Calculated properties

crystal, space group, case, method, volume [Å³ per atom]
CuCdSi3As5, Pna21, -, r2SCAN+rVV10, 22
Sr2MgO6S, Pca2_1, -, r2SCAN, 15
Sr2Zn2S4O12, P-1, nonmagnetic calculation, r2SCAN, 14
Zr2SiO6, P-1, -, r2SCAN, 11
LaCu3O6, P-3m1, -, r2SCAN, 13
Ni2HfZrS6, P-3m1, -, r2SCAN+rVV10, 19
AgSc2O6P, Pna2_1, -, r2SCAN+rVV10, 12
AuYF6, C2/m, -, r2SCAN, 16